Simulation summary

Calculations on K2NaNbO4 (space group I-4, No. 82) with r²SCAN yield a computed smallest direct gap of 4.513 eV.